r2SCAN ΔSCF on r2SCAN+rVV10 geometries run on Ir(111), with a quarter layer of O in fcc hollows (2×2), C atom (bonded to H and C, and to O of the surface) of intact adsorbed C2H2, coverage 0.98 per nm² (remark: a bond of the surface opens) finished: C 1s BE (vs. E_F, one-point calibration to experiment) = 285.08 eV
LAK on r2SCAN geometries run on a-In-Ga-O (cation ratio In:Ga = 1:5), Ga atom (bonded to 5 O; 3.34 Å from the defect) at an O vacancy holding one H (charge +1; as H on metal; the missing O was bonded to 3 Ga; nearest metals Ga at 1.9 Å, Ga at 2.1 Å, Ga at 2.4 Å, Ga at 3.4 Å and Ga at 3.6 Å) (remark: such values missed their lab check; a learned potential made the glass; includes a lasting rearrangement of the glass) finished: ⁷¹Ga QCC (C_Q) = 3.5 MHz
r²SCAN run on an O vacancy with added N near the interface of SiO2 on the polar faces of 4H-SiC, 0.7 Å into the amorphous SiO2 from interface 2, the C face, (000-1), of 4H-SiC against SiO2 (remark: one site in one model; not checked against measurements) finished: binding energy E_b referenced to an isolated N atom, positive for a bound state, with the defect charge unchanged at +1 = 5.79 eV, binding energy E_b referenced to an isolated N atom, positive for a bound state, with the defect charge unchanged at 0 = 4.50 eV, binding energy E_b referenced to an isolated N atom, positive for a bound state, with the defect charge unchanged at -1 = 6.21 eV, binding energy with respect to free atomic nitrogen (positive when bound) for E_F at the valence band edge of 4H-SiC = 4.87 eV, energy released on binding a free N atom with the Fermi level in the middle of the 4H-SiC band gap = 4.50 eV, binding energy with respect to free atomic nitrogen for a Fermi level at the 4H-SiC conduction-band edge (positive means favourable) = 5.43 eV
DFT-LDA run on Y- and Nb-codoped o-ZrO2 (Pca2₁), Y at 6.25% and Nb at 6.25% of the cation sublattice, lattice-matched to the polar phase's (001) plane under +2% biaxial strain, own minimum-energy orientation, cation disorder from a single Zr28Y2Nb2O64 SQS (remark: not checked against measurements) finished: calculated bandgap energy (counting any defect levels) = 3.2 eV
RPBE//rev-vdW-DF2 run on reaction Hf(NH3)Cp2Cl2* → Hf(NH3)Cp2Cl* + Cl* on Hf/N-terminated HfN(100) (remark: no saddle, as the path falls straight to the products; the top lies below the separated reactants or products) finished: peak energy of the proposed reaction pathway with respect to the adsorbed reactant = -0.07 eV
DD-r2SCAN + one-dimensional multiphonon theory with HSE06 coupling run on α-quartz silicon(IV) oxide, complex of Al replacing Si and the H interstitial (Al_Si–H_i), spin-polarized, total moment 1 μB at charge state -1 and 0 μB at charge state -2 (remark: one charge is never the lowest (negative U); the pair isn't bound at some charges; one vibration describes it poorly; the repulsion is overstated; depends on where the coupling is taken; such values missed their lab check badly, and real capture can be far faster) finished: direct MPE electron capture cross section at 300 K (initial charge -1) = 1.1e-17 cm²
rev-vdW-DF2 run on SiICH3 adsorbed on Si-terminated C49-TiSi2(021) (axes a < c < b) (remark: some starts fell apart, so it may be short-lived) finished: shortest Si-Si bond length at the adsorbate/surface interface = 2.40 Å, length of the C–H bond in the adsorbed state = 1.10 Å, length of the C–Si bond in the adsorbed state = 1.89 Å, length of the Si–I bond in the adsorbed state = 2.55 Å
r2SCAN+rVV10 run on ordered AlSb0.75As0.25 (P-43m), Ag replacing Al (Ag_Al), alloy with ordered site occupancies finished: silver Bader net charge at a total defect charge of -2 = -0.08 e
r²SCAN run on monoclinic HfO2 (P21/c), Lu on Hf's site next to W on Hf's site, in its lowest form at each charge (remark: not checked against measurements) finished: P_min (q = +1, E_F at VBM), lowest principal value of the elastic dipole tensor P_ij (P > 0 for expansion) = -3.3 eV, elastic dipole tensor, middle principal component, q = +1, E_F at VBM, positive if the defect expands the lattice = -1.1 eV, maximum principal elastic dipole, charge +1, E_F − E_VBM = 0 (positive for expansion) = 1.5 eV
rev-vdW-DF2 run on parallel bilayer of CdI2-type ZnBr2 on GaSe midway between AbbA BcA and AbbA CaB stacking, site letters run upward, cations lowercase and anions uppercase, layers constrained to equal in-plane lattice constants (remark: not checked against measurements) finished: electrostatic potential step Δφ across the slab (vacuum above minus below) = 66.4 mV
GGA-PBEsol run on Pb-alloyed RP Sr5Ti4O13 (1 Sr → Pb per 2 f.u.), P1, zero stress (remark: not checked against measurements) finished: calculated bandgap energy = 1.4 eV
r2SCAN+rVV10 run on a Ge dangling bond (backed by two Ge and one O) near the interface of GeO2 on Ge(001), 0.9 Å into the Ge from interface 1, total charge 0, reaction: Ge• + HF → Ge-F + H (remark: one path at one site in one model; an end point may not be fully relaxed; the path dips below its start; not checked against measurements) finished: energy change from the isolated neutral dangling bond and gaseous HF to the initial state = -0.32 eV